Q: What does r²SCAN+SOC give for neutral V(Nb) (10-fold site) in a sheet of Nb3Se2 (45-atom supercell)?
A: The N(E) within ~0.4 eV of EF is 0.404 states/eV per atom.

Q: What does r²SCAN+D3(BJ)-ATM give for a neutral Zr interstitial in Zr3V2Ge3 [P63/mcm] (32-atom cell, from the pure elements)?
A: The formation energy is 3.7 eV.

Task: estimate the hybrid DFT (HSE06) result for neutral V(O) (next to 1 Ga and 2 Si) in CuGaSi2O6 [R3, No. 146] (40-atom supercell).
Answer: calculated max. energy gap near EF 2.850 eV and calculated energy gap between occupied and unoccupied states 2.850 eV

Q: What does hybrid DFT (HSE06) give for the (11-20) CaTlSbCl6 surface [P312, No. 149] (film 7.0 angstroms in thickness)?
A: The average nearest-neighbour interatomic distance is 2.576 Å, the distance between the top and bottom atomic planes of the slab is 6.752 Å and the minimum nearest-neighbour distance is 2.411 Å.

Q: What does rVV10 give for TiPtAu [I4mm, No. 107]?
A: The N(E) within ~0.2 eV of EF is 0.496 states/eV per atom and the mean Fermi speed is 3.886 10⁵ m/s.

Task: estimate the MVS result for Li substituting for Nb in Nb3Te [Pm-3n] (4.17% Li).
Answer: N(E) within ~0.4 eV of EF 0.519 states/eV per atom

Task: estimate the r²SCAN0 result for neutral V(N) (site 2 of 4) in GaAl5N4P2 [P3m1, No. 156] (36-atom supercell) (remark: doubtful).
Answer: net magnetic moment of the simulation cell (spin only) 0.333 μ_B and maximum local spin moment 0.050 μ_B

Task: estimate the r²SCAN+SOC result for AlNbCN [P3m1, No. 156].
Answer: N(E) within ~0.2 eV of EF 0.628 states/eV per atom and mean Fermi speed 2.231 10⁵ m/s